Simulation summary

hybrid DFT (HSE06) gives Cu3Au-type MnNi$_{3}$ (uniaxial strain ε = -2% along [001]) a near-Fermi-level density of states (DOS, window half-width ≈ 0.2 eV) of 0.310 states/eV per atom, a DOS spin polarization near E$_{F}$ of -22.63 %, a largest on-site spin moment of 3.943 Bohr magnetons, a strain energy per atom of 1.202 meV/atom and a stress along the uniaxial loading direction (positive for tension) of -1.790 GPa. In the lab, unstrained MnNi3 (Pm-3m) shows an ordered moment of 3.2 μB (for Mn, ordered alloy).

DFT (PBEsol) gives O2 Ti1 (Pa$\bar{3}$) (at the lattice parameters of GeO$_{2}$) a relative permittivity ε$_{r}$ (electronic contribution, averaged over directions) of 9.559, a long-wavelength refractive index n$_{∞}$ averaged over polarisation directions of 3.092 and an extraordinary minus ordinary refractive index of 0.000. Experimentally, unstrained O2 Ti1 (phase not stated) has a refractive index of 2.7. Experimentally, unstrained O2 Ti1 (rutile, P42/mnm) has an electronic permittivity of 7 (single crystal, direction not clearly stated) and a size of the birefringence of 0.287 (mean value).

DFT (r2SCAN) gives Ca1 La2 N1 Sb1 (P4/mmm) a formation enthalpy of -1.21 eV per atom.

DFT (LDA) predicts that Y2Sc2AlN5 (Immm) (remark: doubtful: it includes the strain energy of another functional's geometry) has a formation enthalpy of -1.95 eV per atom.

PET-OMAD-S (machine-learned potential) gives Ag1 Bi1 Pb1 (P6$_{3}$mc) (at the lattice parameters of CdAgBi) a lowest Γ-point phonon frequency excluding acoustic modes (imaginary reported as negative) of 49.78 cm-1.

DFT (LDA) predicts that Ag1 Ca1 Cl1 Se1 (R$\bar{3}$m) has a formation enthalpy of -1.50 eV per atom.

HSEsol gives CsRb3Te2 (P-4m2) an atomic volume of 51.9 Å^3/atom.

DFT (r2SCAN) predicts that Ni6AlAs (P4/mmm) has a formation enthalpy of -0.30 eV per atom.